Task: estimate the ωB97M-V/SMD//B3LYP-D4 result for Si-O bond breaking by H2O in the water-solvated Si(OH)₂F-OSi(OH)₃ cluster model of SiO₂ (no added explicit water, 1 mol L⁻¹ etchant, associative reaction path) (remark: this method missed its lab check).
Answer: E_el(reactant complex) − E_el(separated reactants) -33.8 kJ mol⁻¹, electronic energy of the first transition state (Si-O bond formation) relative to the separated reactants -2.7 kJ mol⁻¹, electronic energy of INT (adduct) relative to infinitely separated reactants -5.6 kJ mol⁻¹, electronic energy of TS2 (Si-O bond cleavage and H transfer) relative to the separated reactants 88.4 kJ mol⁻¹ and ΔE_elec of the product complex vs. separated reactants -13.9 kJ mol⁻¹

Q: What does binary-encounter-Bethe (BEB) theory on G0W0 levels//ωB97X-D3(BJ) give for gaseous ZrCl3(OEt) (name: trichloro(ethoxo)zirconium) (remark: not checked against measurements)?
A: The total cross section for ionization by electron impact at 100 eV is 20.9 Å², the total cross section for ionization by electron impact at 200 eV is 16.5 Å², the total cross section for ionization by electron impact at 500 eV is 9.63 Å² and the total cross section for ionization by electron impact at 1000 eV is 5.82 Å².

Q: What does G0W0@ωB97X-D3(BJ)//ωB97X-D3(BJ) give for gaseous SiF(NH2)2 (name: diamidofluorosilicon) (remark: not checked against measurements)?
A: The BE of occupied level 7 (levels counted from the highest, degeneracies grouped) is 15.5 eV, the BE of occupied level 8 (levels counted from the highest, degeneracies grouped) is 16.0 eV, the BE of occupied level 9 (levels counted from the highest, degeneracies grouped) is 17.2 eV, the BE of occupied level 10 (levels counted from the highest, degeneracies grouped) is 17.4 eV, the BE of occupied level 11 (levels counted from the highest, degeneracies grouped) is 18.4 eV and the BE of occupied level 12 (levels counted from the highest, degeneracies grouped) is 26.8 eV.

Q: What does rev-vdW-DF2 give for NH adsorbed on Al/Co-terminated CoAl(110) precovered with 6.6 Al(CH3) per nm² (0.91 nm² cell) (remark: an adsorbed state may be short-lived)?
A: The net adsorbate charge (Bader partitioning of the electron density) is -1.10 e, the ΔΦ (after minus before adsorption) is -0.17 eV and the highest unscaled harmonic adsorbate frequency ω_max is 3417 cm⁻¹.

Task: estimate the LC-ωPBE-D3(BJ)/SMD//B3LYP-D4 result for the aqueous cleavage of the Si-C bond of SiF3-CH2SiH3 (a cluster model of SiC or SiCO) by F⁻ with NH4⁺ (1 M pre-complexed etchant, +3 explicit H2O, associative route) (remark: this method missed its lab check).
Answer: Gibbs free energy barrier at 25 °C (largest rise from the reactants or any preceding minimum, including off-path minima) 119.4 kJ mol⁻¹ and per-bond log10 TST rate (rate in s⁻¹) for 1 M preassociated etchant at T = 25 °C -8.1

Task: estimate the HISS result for S on N's site next to Sn on Ga's site in wurtzite GaN (space group P63mc) (net spin 0 μB at charge +2 and 1 μB at charge +1, in a metastable form at charge +2) (remark: the pair isn't bound at some charges).
Answer: ΔQ (+2/+1) 3.34 amu^½ Å and largest atomic displacement between the +2 and +1 charge states 0.26 angstrom

Q: What does r2SCAN+rVV10 give for the reaction O-H* + Si2Cl6 + NMe3 → O-Si(SiCl3)Cl2* + NMe3·HCl (first ligand exchange; SiCl3 = trichlorosilyl) on α-cristobalite SiO2(101) with 4.9 single silanols per nm² (1.63 nm² cell)?
A: The position of the slab's highest filled level on the vacuum scale prior to the reaction step is -8.31 eV and the slab LUMO energy relative to vacuum before the reaction step is -1.60 eV.

Q: What does r2SCAN give for a Zn atom (bonded to 5 O; 3.33 Å from the defect) at an O vacancy holding one H (charge -1; as H on metal; the missing O was bonded to 1 In, 2 Ga and 1 Zn; nearest metals In at 1.6 Å, Ga at 2.0 Å, Ga at 2.1 Å, Zn at 2.7 Å and Ga at 3.5 Å) in amorphous In-Ga-Zn-O (In:Ga:Zn = 2:3:1) (remark: such values missed their lab check; a learned potential made the glass; it may ionize in a larger cell; metals trap two of the electrons, and in HSE06 such forms are almost never as stable as charge +1)?
A: The ⁶⁷Zn NQCC (C_Q) is 17.2 MHz and the η_Q is 0.60.

Q: What does r2SCAN on HSE06 geometries give for Ge on Y's site next to Ge on Y's site in cubic Y2O3 (space group Ia-3) (charge -1, spin 1/2, on the Y site with 6 O at a mean 2.28 Å and the Y site with 6 O at a mean 2.28 Å, about C1 symmetry, nucleus: O with 1 Ge at 1.87 Å and 3 Y at 2.36 to 2.45 Å, 1.87 Å from the atom with the most spin) (remark: this charge is never the stable one)?
A: The ¹⁷O NQCC is -4.27 MHz and the Voronoi spin population of the atom is 0.106 electrons.

Task: estimate the PBEsol ΔSCF on r2SCAN+rVV10 geometries result for a surface O atom (bonded to 4 La; 1.0 Å below the adsorbate-free surface's top heavy atom) beside reacted Si2H6 (split into SiH3 (on O) and SiH3 (on La)) on pristine (0001) facet of hexagonal-phase La₂O₃ (surface coverage 0.83 nm⁻²) (remark: its lab check passed, but had no case like this; other products may be lower; a little less sure, as it converged slowly).
Answer: BE(O 1s) relative to E_vac of the surface prior to adsorption (single-line experimental calibration) 533.25 eV

Q: What does HSE06 give for interstitial Si in Mg3CdTe4 (space group P-43m) (an ordered alloy, with the pure elements as reservoirs) (remark: a lower state may be missing; not checked against measurements)?
A: The ΔH_f (E_F = E_VBM + E_g/2) is 3.36 eV, the ground-state defect charge for E_F − E_V = E_g/2 is 1 e, the formation energy in the +2 charge state with the Fermi level at the valence band maximum is 0.71 eV, the formation energy in the +1 charge state with the Fermi level at the valence band maximum is 1.98 eV, the formation energy in the 0 charge state with the Fermi level at the valence band maximum is 3.41 eV and the formation energy in the -1 charge state with the Fermi level at the valence band maximum is 5.88 eV.

Q: What does r2SCAN+rVV10 give for the reaction H* + H* → H2(g) (recombinative desorption) at two top atoms that face each other across a trough (Ga-H and P-H) on (110)-oriented GaP surface, otherwise free of adsorbates (lateral cell size 1.25 nm²) (remark: charges from the smooth valence density)?
A: The transition-state Bader charge of the reacting gallium atom is 0.87 e and the transition-state Bader charge of the reacting phosphorus atom is -0.68 e.